NiSi2 (Fm-3m), Co on Ni's site by PBEsol (remark: not checked against measurements) → change in formation energy at a hydrostatic volume change of -1.5% -48 meV, change in formation energy at a hydrostatic volume change of +1.5% 47 meV, change in formation energy at -2% biaxial strain in the (001) plane -31 meV, change in formation energy at +2% biaxial strain in the (001) plane 47 meV, change in formation energy at -1% strain under uniaxial stress along [100] -4 meV, change in formation energy at +1% strain under uniaxial stress along [100] 7 meV
α-MoSi2 (I4/mmm), Zr on Mo's site by PBEsol (remark: not checked against measurements) → change in formation energy at a hydrostatic volume change of -1.5% 161 meV, change in formation energy at a hydrostatic volume change of +1.5% -159 meV, change in formation energy at -2% biaxial strain in the (001) plane 208 meV, change in formation energy at +2% biaxial strain in the (001) plane -227 meV, change in formation energy at -1% strain under uniaxial stress along [100] 24 meV, change in formation energy at +1% strain under uniaxial stress along [100] -54 meV
AlN, N interstitial paired with an interstitial H atom, ground-state structure at each charge state q by HSE06 (remark: not checked against measurements) → change in formation energy at a hydrostatic volume change of -1.5% (charge +1, Fermi level at the valence band top) 260 meV, change in formation energy at a hydrostatic volume change of +1.5% (charge +1, Fermi level at the valence band top) -252 meV, change in formation energy at -2% biaxial strain in the (001) plane (charge +1, Fermi level at the valence band top) 340 meV, change in formation energy at +2% biaxial strain in the (001) plane (charge +1, Fermi level at the valence band top) -349 meV, change in formation energy at -1% strain under uniaxial stress along [100] in the most favourable orientation (charge +1, Fermi level at the valence band top) 0 meV, change in formation energy at +1% strain under uniaxial stress along [100] in the most favourable orientation (charge +1, Fermi level at the valence band top) -97 meV
4H-SiC, substitutional F impurity at the C site paired with a substitutional As impurity at the Si site, ground-state structure at each charge state q by HSE06 (remark: not checked against measurements) → change in formation energy at a hydrostatic volume change of -1.5% (charge +1, Fermi level at the valence band top) 191 meV, change in formation energy at a hydrostatic volume change of +1.5% (charge +1, Fermi level at the valence band top) -190 meV, change in formation energy at +2% biaxial strain in the (001) plane (charge +1, Fermi level at the valence band top) -485 meV, change in formation energy at -1% strain under uniaxial stress along [100] in the most favourable orientation (charge +1, Fermi level at the valence band top) 140 meV, change in formation energy at +1% strain under uniaxial stress along [100] in the most favourable orientation (charge +1, Fermi level at the valence band top) -95 meV
zinc-blende SiGe, substitutional Mn impurity at the Si site, chemically ordered alloy, most stable configuration at every charge state by HSE06 (remark: not checked against measurements) → change in formation energy at a hydrostatic volume change of -1.5% (charge -2, Fermi level at the valence band top) 70 meV, change in formation energy at a hydrostatic volume change of +1.5% (charge -2, Fermi level at the valence band top) -72 meV, change in formation energy at -2% biaxial strain in the (001) plane in the most favourable orientation (charge -2, Fermi level at the valence band top) -98 meV, change in formation energy at +2% biaxial strain in the (001) plane in the most favourable orientation (charge -2, Fermi level at the valence band top) -490 meV, change in formation energy at -1% strain under uniaxial stress along [110] in the most favourable orientation (charge -2, Fermi level at the valence band top) -116 meV, change in formation energy at +1% strain under uniaxial stress along [110] in the most favourable orientation (charge -2, Fermi level at the valence band top) -116 meV
fcc Ir (Fm-3m), Ge on Ir's site by PBEsol (remark: this method missed its lab check) → change in formation energy at a hydrostatic volume change of -1.5% 9 meV, change in formation energy at a hydrostatic volume change of +1.5% -15 meV, change in formation energy at -2% biaxial strain in the (111) plane -33 meV, change in formation energy at +2% biaxial strain in the (111) plane -83 meV, change in formation energy at -1% strain under uniaxial stress along [100] -4 meV, change in formation energy at +1% strain under uniaxial stress along [100] -11 meV
bixbyite In2O3 (Ia-3), Al on In's site next to N on O's site, in its lowest form at each charge by HSE06 (remark: the supercell may bias an open shell's anisotropy; not checked against measurements) → change in formation energy at a hydrostatic volume change of -1.5% (charge +2, Fermi level at the valence band top) -32 meV, change in formation energy at a hydrostatic volume change of +1.5% (charge +2, Fermi level at the valence band top) 21 meV, change in formation energy at -2% biaxial strain in the (001) plane in the most favourable orientation (charge +2, Fermi level at the valence band top) -213 meV, change in formation energy at +2% biaxial strain in the (001) plane in the most favourable orientation (charge +2, Fermi level at the valence band top) -42 meV, change in formation energy at -1% strain under uniaxial stress along [110] in the most favourable orientation (charge +2, Fermi level at the valence band top) -59 meV, change in formation energy at +1% strain under uniaxial stress along [110] in the most favourable orientation (charge +2, Fermi level at the valence band top) -56 meV
GaN, substitutional Ca impurity at the Ga site, ground-state structure at each charge state q by HSE06 (remark: not checked against measurements) → change in formation energy at a hydrostatic volume change of -1.5% (charge +1, Fermi level at the valence band top) 227 meV, change in formation energy at a hydrostatic volume change of +1.5% (charge +1, Fermi level at the valence band top) -225 meV, change in formation energy at +1% strain under uniaxial stress along [100] in the most favourable orientation (charge +1, Fermi level at the valence band top) -66 meV
fluorite-type CoSi₂ (Fm3̄m), substitutional Ni impurity at the Co site by PBEsol (remark: not checked against measurements) → change in formation energy at a hydrostatic volume change of -1.5% 14 meV, change in formation energy at a hydrostatic volume change of +1.5% -14 meV, change in formation energy at -2% biaxial strain in the (001) plane 23 meV, change in formation energy at +2% biaxial strain in the (001) plane -11 meV, change in formation energy at -1% strain under uniaxial stress along [100] 3 meV, change in formation energy at +1% strain under uniaxial stress along [100] -1 meV
zinc-blende AlAs (F-43m), vacancy of As, in its lowest form at each charge by HSE06 (remark: not checked against measurements) → change in formation energy at a hydrostatic volume change of -1.5% (charge -1, Fermi level at the valence band top) -190 meV, change in formation energy at a hydrostatic volume change of +1.5% (charge -1, Fermi level at the valence band top) 170 meV, change in formation energy at -2% biaxial strain in the (001) plane in the most favourable orientation (charge -1, Fermi level at the valence band top) -751 meV, change in formation energy at +2% biaxial strain in the (001) plane in the most favourable orientation (charge -1, Fermi level at the valence band top) -77 meV, change in formation energy at -1% strain under uniaxial stress along [110] in the most favourable orientation (charge -1, Fermi level at the valence band top) -219 meV, change in formation energy at +1% strain under uniaxial stress along [110] in the most favourable orientation (charge -1, Fermi level at the valence band top) -20 meV
rutile SnO₂ (P4₂/mnm), substitutional Ga impurity at the Sn site, ground-state structure at each charge state q by HSE06 (remark: not checked against measurements) → change in formation energy at a hydrostatic volume change of -1.5% (charge -1, Fermi level at the valence band top) -78 meV, change in formation energy at a hydrostatic volume change of +1.5% (charge -1, Fermi level at the valence band top) 70 meV, change in formation energy at -2% biaxial strain in the (001) plane (charge -1, Fermi level at the valence band top) -87 meV, change in formation energy at +2% biaxial strain in the (001) plane (charge -1, Fermi level at the valence band top) 46 meV, change in formation energy at -1% strain under uniaxial stress along [100] (charge -1, Fermi level at the valence band top) -5 meV, change in formation energy at +1% strain under uniaxial stress along [100] (charge -1, Fermi level at the valence band top) 9 meV
monoclinic ZrO₂ (P2₁/c), substitutional Ag impurity at the Zr site, ground-state structure at each charge state q by HSE06 (remark: not checked against measurements) → change in formation energy at a hydrostatic volume change of -1.5% (charge -3, Fermi level at the valence band top) 221 meV, change in formation energy at a hydrostatic volume change of +1.5% (charge -3, Fermi level at the valence band top) -207 meV, change in formation energy at -2% biaxial strain in the (001) plane (charge -3, Fermi level at the valence band top) 703 meV, change in formation energy at +2% biaxial strain in the (001) plane (charge -3, Fermi level at the valence band top) -623 meV, change in formation energy at -1% strain under uniaxial stress along [100] (charge -3, Fermi level at the valence band top) 155 meV, change in formation energy at +1% strain under uniaxial stress along [100] (charge -3, Fermi level at the valence band top) -166 meV
c-BN, substitutional O impurity at the N site, ground-state structure at each charge state q by HSE06 (remark: not checked against measurements) → change in formation energy at a hydrostatic volume change of -1.5% (charge -1, Fermi level at the valence band top) 174 meV, change in formation energy at a hydrostatic volume change of +1.5% (charge -1, Fermi level at the valence band top) -176 meV, change in formation energy at -2% biaxial strain in the (001) plane in the most favourable orientation (charge -1, Fermi level at the valence band top) 158 meV, change in formation energy at +2% biaxial strain in the (001) plane in the most favourable orientation (charge -1, Fermi level at the valence band top) -607 meV, change in formation energy at -1% strain under uniaxial stress along [110] in the most favourable orientation (charge -1, Fermi level at the valence band top) -51 meV, change in formation energy at +1% strain under uniaxial stress along [110] in the most favourable orientation (charge -1, Fermi level at the valence band top) -192 meV
cubic diamond (C), substitutional vanadium atom, ground-state structure at each charge state q by HSE06 → change in formation energy at a hydrostatic volume change of -1.5% (charge +1, Fermi level at the valence band top) 420 meV, change in formation energy at a hydrostatic volume change of +1.5% (charge +1, Fermi level at the valence band top) -411 meV, change in formation energy at -2% biaxial strain in the (001) plane in the most favourable orientation (charge +1, Fermi level at the valence band top) 1116 meV, change in formation energy at +2% biaxial strain in the (001) plane in the most favourable orientation (charge +1, Fermi level at the valence band top) -725 meV, change in formation energy at -1% strain under uniaxial stress along [110] in the most favourable orientation (charge +1, Fermi level at the valence band top) 192 meV, change in formation energy at +1% strain under uniaxial stress along [110] in the most favourable orientation (charge +1, Fermi level at the valence band top) -274 meV
sphalerite (ZnS), substitutional P impurity at the S site, ground-state structure at each charge state q by HSE06 (remark: not checked against measurements) → change in formation energy at a hydrostatic volume change of -1.5% (charge +1, Fermi level at the valence band top) 129 meV, change in formation energy at a hydrostatic volume change of +1.5% (charge +1, Fermi level at the valence band top) -132 meV, change in formation energy at -2% biaxial strain in the (001) plane in the most favourable orientation (charge +1, Fermi level at the valence band top) 13 meV, change in formation energy at +2% biaxial strain in the (001) plane in the most favourable orientation (charge +1, Fermi level at the valence band top) -137 meV, change in formation energy at -1% strain under uniaxial stress along [110] in the most favourable orientation (charge +1, Fermi level at the valence band top) -1 meV, change in formation energy at +1% strain under uniaxial stress along [110] in the most favourable orientation (charge +1, Fermi level at the valence band top) -36 meV
beta-Si₃N₄, interstitial Ag atom, ground-state structure at each charge state q by HSE06 (remark: not checked against measurements) → change in formation energy at a hydrostatic volume change of -1.5% (charge -1, Fermi level at the valence band top) 121 meV, change in formation energy at a hydrostatic volume change of +1.5% (charge -1, Fermi level at the valence band top) -121 meV, change in formation energy at -2% biaxial strain in the (001) plane (charge -1, Fermi level at the valence band top) 285 meV, change in formation energy at +2% biaxial strain in the (001) plane (charge -1, Fermi level at the valence band top) -277 meV, change in formation energy at -1% strain under uniaxial stress along [100] in the most favourable orientation (charge -1, Fermi level at the valence band top) -6 meV, change in formation energy at +1% strain under uniaxial stress along [100] in the most favourable orientation (charge -1, Fermi level at the valence band top) -119 meV